Calculations on monoclinic NaCN in Cc, no. 9 (under 0.5 GPa pressure) with HSE06 hybrid DFT (remark: doubtful) yield a hole mass (harmonic mean over directions) of 3.604 m_e.

Calculations on orthorhombic BaHfSe<sub>3</sub> in Amm2, no. 38 with TASK yield a hole mass (harmonic mean over directions) of 0.519 m_e and a median energy of the optical transitions of 4.509 eV.

Calculations on orthorhombic SPF<sub>3</sub> in Pnma, no. 62 with GLLB-SC yield a hole mass (harmonic mean over directions) of 1.818 m_e.

Calculations on orthorhombic Al<sub>5</sub>Sb<sub>3</sub>Se<sub>3</sub> in Pmm2, no. 25 (ε_[010] = +0.8%, uniaxial) with GGA-PBEsol yield a hole mass (harmonic mean over directions) of 0.261 m_e, an energy relative to the unstrained cell of 0.357 meV/atom and a uniaxial stress, positive in tension of 0.534 GPa.